h-NSc by DFT (PBE) → density 3.618 g/cm³, mean distance to the nearest neighbour 2.151 Å, lattice constant a 3.726 Å, lattice constant c 4.502 Å, mean distance from the Sc site to its 4 nearest neighbours 2.176 Å; vs measured: NSc (cubic, Fm-3m): density 4.21 g/cm³ (theoretical density)
NbO₄Ti (No. 65) by DFT (r2SCAN) → density 5.090 g/cm³, mean distance to the nearest neighbour 1.987 Å, lattice constant a 6.636 Å, lattice constant b 6.771 Å, lattice constant c 2.973 Å, shortest distance from Nb to another atom 2.012 Å
ordered Ge₂.₅Si₀.₅N₄ (No. 216), (001) in-plane biaxial strain of -3% by DFT (PBEsol) → density 6.396 g/cm³, mean distance to the nearest neighbour 1.854 Å, shortest distance from N to its first shell of neighbours 1.791 Å, longest distance from N to its first shell of neighbours 2.044 Å, strain normal to the (001) plane 2.503 %
Hf₄N₃Si (No. 194) by DFT (PBEsol) → density 12.62 g/cm³, mean distance to the nearest neighbour 2.298 Å, lattice constant a 3.179 Å, lattice constant c 23.58 Å, mean distance from the Si site to its 12 nearest neighbours 2.963 Å
LiPdSi₂ (No. 63) by DFT (PBE) → density 4.317 g/cm³, mean distance to the nearest neighbour 2.523 Å, lattice constant a 3.652 Å, lattice constant b 18.93 Å, lattice constant c 3.772 Å, mean distance from the Pd site to its 5 nearest neighbours 2.462 Å
GaPt (No. 123) by DFT (PBE) → density 14.27 g/cm³, mean distance to the nearest neighbour 2.729 Å, lattice constant a 3.299 Å, lattice constant c 2.832 Å, mean distance from the Ga site to its 10 nearest neighbours 2.750 Å
ordered In₀.₇₅Al₀.₂₅N (No. 6) by DFT (r2SCAN) → density 6.256 g/cm³, mean distance to the nearest neighbour 2.021 Å, lattice constant a 5.556 Å, lattice constant b 3.419 Å, lattice constant c 5.973 Å, β of the conventional cell 90.24 °
ordered InAs₀.₇₅Sb₀.₂₅ (No. 38) by DFT (PBEsol) → density 5.608 g/cm³, mean distance to the nearest neighbour 2.660 Å, lattice constant a 4.384 Å, lattice constant b 8.778 Å, lattice constant c 12.40 Å, mean distance from the In site to its 4 nearest neighbours 2.687 Å
Hf₂O₈SiZr (No. 119) by DFT (PBE) → density 6.824 g/cm³, mean distance to the nearest neighbour 1.853 Å, lattice constant a 6.756 Å, lattice constant c 6.443 Å, mean distance from the Zr site to its 4 nearest neighbours 1.939 Å
F₄InMn (No. 215) by DFT (PBEsol) (remark: not the ground state) → density 3.808 g/cm³, mean distance to the nearest neighbour 1.976 Å, lattice constant a 4.750 Å, mean distance from the Mn site to its 4 nearest neighbours 1.936 Å
OSn (No. 31) by rVV10 → density 5.674 g/cm³, mean distance to the nearest neighbour 2.167 Å, lattice constant a 3.410 Å, lattice constant b 5.888 Å, lattice constant c 3.928 Å, shortest distance from Sn to another atom 2.167 Å; vs measured: OSn (tP4, P4/nmm): density 6.45 g/cm³
Mg5CdO6 (P2/m) by DFT (PBE) → density 4.421 g/cm³, mean distance to the nearest neighbour 2.134 Å, lattice constant a 5.338 Å, lattice constant b 3.069 Å, lattice constant c 7.565 Å, β of the conventional cell 90.07 °